Calculated properties

[HSE06 on r²SCAN+rVV10 geometries] Ti-alloyed polar Pca2₁ HfO₂ with Ti on 6.25% of cation sites, -2% biaxially strained (001) film, disorder represented by a single Hf₃₀Ti₂O₆₄ SQS, concerted polarization flip along the tetragonal pathway (remark: not checked against measurements): ferroelectric switching barrier = 86.1 meV per formula unit
[a collision-limit estimate on ωB97M(2)//PBE0-D3(BJ)] gas-phase reaction Zr(NHEt)(NMe2)3 → Zr(NMe2)3 + NHEt (remark: not checked against measurements): upper-limit estimate of log10(k∞ / s⁻¹) at T = 200 °C = -24.3, upper-limit estimate of log10(k∞ / s⁻¹) at T = 300 °C = -16.7, upper-limit estimate of log10(k∞ / s⁻¹) at T = 400 °C = -11.4
[HSE06 on r²SCAN geometries] a-In-Zn-O (cation ratio In:Zn = 5:1), O atom (bonded to 3 In and 1 Zn; 3.11 Å from the defect) at an O vacancy holding one H (charge +1; as H on metal; the missing O was bonded to 1 In and 2 Zn; nearest metals In at 1.8 Å, Zn at 2.1 Å, Zn at 2.7 Å, In at 3.6 Å and In at 3.6 Å) (remark: such values missed their lab check; a learned potential made the glass): ¹⁷O QCC (C_Q) = -2.00 MHz
[scalar-relativistic ωB97M-V] an isolated pair of neutral Kr and La atoms, lowest electronic state found, relative to the separate atoms (remark: not checked against measurements): interaction potential at an internuclear distance of 2.4 Å = 2.005 eV, interaction potential at an internuclear distance of 2.6 Å = 0.923 eV, interaction potential at an internuclear distance of 2.8 Å = 0.413 eV, interaction potential at an internuclear distance of 3 Å = 0.189 eV, interaction potential at an internuclear distance of 3.25 Å = 0.081 eV, interaction potential at an internuclear distance of 3.5 Å = 0.040 eV
[PW6B95-D3(BJ)//ωB97X-D3(BJ)] the gas-phase protolysis ScBr3 + HCOOH → Sc(HCOO)Br2 + HBr (remark: the same calculation in ωB97M-V missed its lab check on transition metals' reaction enthalpies): ΔrH(298 K) = -52.9 kJ/mol
[PBE0-D3(BJ)//ωB97X-D3(BJ)] the gas-phase dissociative electron attachment e⁻ + SiCl2BrI → SiCl2I⁻ + Br (remark: not checked against measurements): 0 K thermochemical limit for the reaction = 0.78 eV
[r²SCAN] amorphous InGaZnO_x (In/Ga/Zn molar ratio 10/1/1), In atom (bonded to 6 O; 2.65 Å from the defect) at interstitial H (charge +1; as a hydroxyl; nearest metals In at 2.5 Å, In at 2.7 Å, Zn at 2.7 Å, In at 2.9 Å and In at 3.1 Å) (remark: not checked against measurements; a learned potential made the glass; without the cell's charged background, about 0.2 eV higher per unit of positive charge; with the core hole its sign may differ): initial-state In 1s core-level shift (CLS) from the mean In binding energy in the defect-free film = 0.12 eV, In 1s BE shift (initial state only, same atom, defective minus pristine) = 0.43 eV
[B3LYP-D4/C-PCM] the first transition state in the aqueous cleavage of the Si-C bond of Si(OH)F2-CH3 (a cluster model of a low-k organosilicate) by F⁻, 3 further explicit waters, etchant at 1 mol/L, associative path; at this point: Si-F forms: r(Si–C_leaving) = 1.846 angstrom, magnitude of the imaginary frequency ν‡ = 158 cm^-1, length of the forming Si–F bond = 2.291 angstrom, entering group–reaction centre–leaving group angle = 83 °
[transition-state theory on PBEsol with r²SCAN+rVV10's prefactor] single Ru adatom at a densely packed step edge of Mo(110) (remark: the same calculation in r2SCAN+rVV10 missed its lab check on barriers): per-path rate constant for hopping along the foot of the step at 25 °C = 46 s⁻¹, per-path rate constant for hopping along the foot of the step at 100 °C = 6600 s⁻¹, per-path rate constant for hopping along the foot of the step at 250 °C = 1.9e+06 s⁻¹, per-path rate constant for hopping along the foot of the step at 400 °C = 4.4e+07 s⁻¹
[r²SCAN with HSE06 band edges] 3C-silicon carbide, Mn substitutional on Si (Mn_{Si}) (remark: this method missed its lab check): upper limit of the stable charge-state range = 1 e, minimum stable charge state = -1 e
[LDA] perovskite SrTiO3 with 1 Sc for Ti and 1 interstitial H in 8 formula units, lowest arrangement found, stress-free, space group P1, pseudocubic axes a ≤ b ≤ c (remark: not checked against measurements; omits the quantum motion that keeps real SrTiO3 non-polar; includes local shifts around the defects): polar displacement parallel to a averaged over titanium sites = 0.021 angstrom, mean Ti polar displacement along the b axis = 0.017 angstrom, mean Ti polar displacement ⟨uc⟩ = 0.057 angstrom
[optB88-vdW//r²SCAN+rVV10] amorphous SiO₂ with 4.1 OH/nm², reaction O-H* + Mo(cht)(CO)3 → O-Mo(CO)3(cht·H)* (Mo(cht)(CO)3 = tricarbonyl(cycloheptatriene)molybdenum) at a full inhibitor layer of bis(dimethylamino)dimethylsilane (bound by SiMe2(NMe2)2 + H* → SiC4H12N* + C2H7N; 2.1 per nm²), less one molecule per cell,, simulation cell cross-section 1.45 nm² (remark: not checked against measurements; one patch of a glass that a learned potential made; the reference layer relaxed to a lower form; the slab has a lower form): energy of the adsorbed products relative to the separated reactants = -0.47 eV